With LAK ΔSCF on r2SCAN geometries, we obtain for an O atom (of a hydroxyl; neighbours In at 2.05 Å (which has 5 O), In at 2.15 Å (6 O); H at 0.999 Å; 1.0 Å from the defect) at an O vacancy holding two H (charge +2; as one H on metal and a hydroxyl; the missing O was bonded to 3 In and 1 Zn; nearest metals Zn at 1.7 Å, In at 2.2 Å, In at 2.3 Å, In at 2.5 Å and Zn at 3.0 Å) in a-InGaZnO4 (remark: a learned potential made the glass; without the cell's charged background, about 0.2 eV higher per unit of positive charge) an oxygen 1s core-level binding energy minus its mean value in the film without defects of 0.61 eV.